Calculations on substitutional Cu at the Mo site 4.6 Å below the Mo/Si-terminated (110) surface of tetragonal MoSi₂ with r2SCAN+rVV10 on rescaled rev-vdW-DF2 geometries (remark: the same calculation in rev-vdW-DF2 missed its lab check on pure metals) yield an energy to replace one molybdenum atom with copper using the elemental solids as reservoirs of 3.49 eV.